r2SCAN+rVV10 predicts that NpB₂O₆ [C2] has an unsigned on-site spin magnetic moment (Np, w/ SOC) of 0.72 μB.

r2SCAN meta-GGA gives ZnRh₃Fe₂ [P4/mmm] a magnetic moment of 1.54 μ_B/atom.

r2SCAN meta-GGA gives CoTi₄N₂ [Cmcm] a magnitude of CQ(N) of 0.067 MHz and a position of the highest-frequency peak in the nitrogen NQR spectrum of 0.059 MHz.

r2SCAN meta-GGA predicts that CuRh₃Y₂ [R3̄m] has a mean Bader effective charge QB of Y of 1.61 e, a mean Bader effective charge QB of Rh of -0.99 e and a mean Bader effective charge QB of Cu of -0.26 e.

r2SCAN shifted to the HSE06 gap + SOC predicts that BiCaRbCl₆ [P3̄1c] has an optical absorption edge at 1 μm⁻¹ (direct transitions only) of 4.03 eV, a calculated absorption threshold measured from the band-gap energy of 0.03 eV, an optical absorption edge at 10 μm⁻¹ (direct transitions only) of 4.03 eV, a direct absorption coefficient at 589 nm of 0.00 per μm and an ideal PCE at 0.5 μm absorber thickness (direct transitions only) of 0.0 %.

r2SCAN meta-GGA predicts that Zn₁₁Ca₃ [Immm] has a DOS(EF) of 0.35 per eV per atom.

r2SCAN+rVV10 gives SnN₂Te₂ [C2/m] an ε2 at 0.5 eV excluding the intraband (Drude) term of 1.3, an ε2 at 0.75 eV excluding the intraband (Drude) term of 1.9, an ε2 at 1 eV excluding the intraband (Drude) term of 1.6, an ε2 at 1.25 eV excluding the intraband (Drude) term of 2.2, an ε2 at 1.5 eV excluding the intraband (Drude) term of 2.2 and an ε2 at 2 eV excluding the intraband (Drude) term of 4.8.

r2SCAN meta-GGA gives LaHfTaN3 [P21/m] a DOS(EF) of 0.28 per eV per atom.